{"compound": "SrNiPO5", "space_group": "C2", "method": "r2SCAN meta-GGA", "net magnetic moment [μB per atom]": 0.12}
{"compound": "HfCoAl", "space_group": "Amm2", "method": "DFT (PBE)", "net magnetic moment [μB per atom]": 0.00}
{"compound": "NaVO2", "space_group": "C2/m", "system": "ε_biax = +1.6% in the (100) plane", "method": "r2SCAN+rVV10", "net magnetic moment [μB per atom]": 0.00}
{"compound": "Co2Pt2PdNi", "space_group": "C2/m", "system": "P = 6 GPa", "method": "PW91", "net magnetic moment [μB per atom]": 0.91}